DFT results

Compound & Space group & Case & Functional & Remark & Result \\
\hline
zinc-blende GeSi & - & Fe substitutional on Si, modeled as ordered, net defect charge -2 e, 2S = 4, defects at 1 × 10²⁶ m⁻³, scattering by free carriers omitted & PBEsol (partly with r²SCAN force constants) + T-matrix and Boltzmann transport & the same calculation in r2SCAN missed its lab check on dopants that give free carriers; leaves out scattering by the defect's spin or reorientation; the real, disordered material conducts heat much less well; sensitive to a small gap between the defect's levels & reduction in lattice thermal conductivity at room temperature 63 %; additional thermal resistivity at room temperature 16 m K/kW \\
rutile GeO2 & P42/mnm & C on O's site, charge -1, 1 unpaired electron, no free-carrier scattering, 1e20 defects/cm³, averaged over directions & PBEsol (partly with r²SCAN force constants) + T-matrix and Boltzmann transport & the same calculation in r2SCAN missed its lab check on dopants that give free carriers; the defect's scattering is probably a little low; leaves out scattering by the defect's spin or reorientation & reduction in lattice thermal conductivity at room temperature 8.8 %; additional thermal resistivity at room temperature 2.1 m K/kW \\
zinc-blende gallium monophosphide & No. 216 & Al interstitial, charge state +1, free-carrier scattering neglected, defect concentration 1 × 10²⁰ cm⁻³ & HSE06 (partly with r²SCAN force constants) + T-matrix and Boltzmann transport & the same calculation in r2SCAN missed its lab check on dopants that give free carriers; the defect's scattering is probably a little low; may not be converged in the phonon mesh & reduction in lattice thermal conductivity at room temperature 69 %; additional thermal resistivity at room temperature 19 m K/kW \\
zinc-blende ZnSe & - & As substitutional on Zn, charge state +1, free-carrier scattering neglected, defect concentration 1 × 10²⁰ cm⁻³ & PBEsol (partly with r²SCAN force constants) + T-matrix and Boltzmann transport & the same calculation in r2SCAN missed its lab check on dopants that give free carriers; the defect's scattering is probably a little low; from a small supercell, whose images affect the defect strongly & reduction in lattice thermal conductivity at room temperature 39 %; additional thermal resistivity at room temperature 35 m K/kW \\
cubic diindium trioxide & - & B substitutional on In, B displaced from the C2 In site on relaxation, q = +2, without phonon-carrier scattering, 1×10²⁰ defects/cm³ & HSE06 (partly with r²SCAN force constants) + T-matrix and Boltzmann transport & the same calculation in r2SCAN missed its lab check on dopants that give free carriers; the defect's scattering is probably a little low & reduction in lattice thermal conductivity at room temperature 26 %; additional thermal resistivity at room temperature 28 m K/kW \\
4H-carborundum & No. 186 & Pd substitutional on Si, 4H polytype, Si(h) site, q = +2, no phonon-carrier scattering, defect concentration 1×10²⁰ cm⁻³, directionally averaged & PBEsol (partly with r²SCAN force constants) + T-matrix and Boltzmann transport & the same calculation in r2SCAN missed its lab check on dopants that give free carriers; the defect's scattering is probably a little low; from a small supercell, whose images affect the defect strongly & reduction in lattice thermal conductivity at room temperature 64 %; additional thermal resistivity at room temperature 4.2 m K/kW \\
cubic diamond (carbon) & - & Ca substitutional, with 1 × 10²⁰ cm⁻³ of charge-neutral defects & HSE06 (partly with r²SCAN force constants) + T-matrix and Boltzmann transport & the same calculation in r2SCAN missed its lab check; rough, as its electronic state depends on the k-points & reduction in lattice thermal conductivity at room temperature 79 %; additional thermal resistivity at room temperature 1.4 m K/kW \\
sapphire (aluminum(III) oxide) & - & P interstitial, charge state -1, free-carrier scattering neglected, defect concentration 1 × 10²⁰ cm⁻³, directionally averaged & r²SCAN + T-matrix and Boltzmann transport & this method missed its lab check on dopants that give free carriers; the defect's scattering is probably a little low & reduction in lattice thermal conductivity at room temperature 38 %; additional thermal resistivity at room temperature 15 m K/kW \\
monoclinic HfO2 & P21/c & interstitial F, charge -1, no free-carrier scattering, 1e20 defects/cm³, averaged over directions & r²SCAN + T-matrix and Boltzmann transport & this method missed its lab check on dopants that give free carriers; the defect's scattering is probably a little low; the host's anharmonic force constants fit less well than usual & reduction in lattice thermal conductivity at room temperature 20 %; additional thermal resistivity at room temperature 19 m K/kW \\
cubic gallium(III) antimonide & - & Al interstitial, charge state +1, free-carrier scattering neglected, defect concentration 1 × 10²⁰ cm⁻³ & r²SCAN + T-matrix and Boltzmann transport & this method missed its lab check on dopants that give free carriers; the defect's scattering is probably a little low & reduction in lattice thermal conductivity at room temperature 43 %; additional thermal resistivity at room temperature 21 m K/kW \\
monoclinic gallium sesquioxide & - & Bi substitutional on Ga, octahedral Ga site, neutral charge state, defect concentration 1 × 10²⁰ cm⁻³, directionally averaged & HSE06 (partly with r²SCAN force constants) + T-matrix and Boltzmann transport & the same calculation in r2SCAN missed its lab check; probably a little high, from the phonon mesh & reduction in lattice thermal conductivity at room temperature 32 %; additional thermal resistivity at room temperature 30 m K/kW \\
zinc-blende boron monophosphide & - & Cl interstitial, charge state +1, free-carrier scattering neglected, defect concentration 1 × 10²⁰ cm⁻³ & r²SCAN + T-matrix and Boltzmann transport & this method missed its lab check on dopants that give free carriers & reduction in lattice thermal conductivity at room temperature 60 %; additional thermal resistivity at room temperature 3.1 m K/kW \\
IGZO & No. 160 & B substitutional on O, B_O in an ordered model, O site with 3 Ga / 1 Zn nearest neighbours, defect charge +3, B displaced from the lattice site, interstitial-plus-vacancy-like, phonon–free-carrier scattering omitted, 1×10²⁰ cm⁻³, averaged over crystal directions & r²SCAN + T-matrix and Boltzmann transport & this method missed its lab check on dopants that give free carriers; the defect's scattering is probably a little low; the real, disordered material conducts heat much less well; probably a little high, from the phonon mesh; its structure depends on the supercell's size & reduction in lattice thermal conductivity at room temperature 42 %; additional thermal resistivity at room temperature 30 m K/kW \\
β-trisilicon tetranitride & - & Sr substitutional on Si, 1E20 defects/cm3 of charge -2, Sr shifted off its lattice site (interstitial-like, adjacent vacancy), no phonon scattering by carriers, direction-averaged & r²SCAN + T-matrix and Boltzmann transport & this method missed its lab check on dopants that give free carriers; the defect's scattering is probably a little low; this method makes the pure crystal's conductivity far too high; a defect's relative effect may be much too large & reduction in lattice thermal conductivity at room temperature 69 % \\